Calculated properties

At the r²SCAN level, diffusion of the pair of substitutional S and a vacancy on Si sites along the Σ5 (210)[001] symmetric tilt grain boundary in fluorite NiSi2 (remark: not checked against measurements) shows a segregation energy referenced to the identical defect in bulk NiSi$_{2}$ (negative values favor segregation) of -0.99 eV.
At the GGA-PBEsol level, diffusion of the Si self-interstitial along the coincidence interface of Si-terminated NiSi2(111) with Ta-terminated WC-type TaN(0001) (7:12 surface unit cells, twist angle 10.9°, in-plane strain in TaN of -1% and -1%) (remark: the same calculation in r2SCAN missed its lab check; an idealized interface; the defect's lowest form includes an antisite, and might come apart) shows a segregation energy referenced to the identical defect in bulk NiSi$_{2}$ (negative values favor segregation) of -3.13 eV.
According to r²SCAN, diffusion of the pair of substitutional B and a vacancy on Si sites along the coincidence interface of Si-terminated NiSi2(111) with O-terminated α-quartz SiO2(0001) (7:4 surface unit cells, twist angle 19.1°, in-plane strain in SiO$_{2}$ of 2.4% and 2.4%) (remark: this method missed its lab check; an idealized interface) has a segregation energy referenced to the identical defect in bulk NiSi$_{2}$ (negative values favor segregation) of -0.41 eV.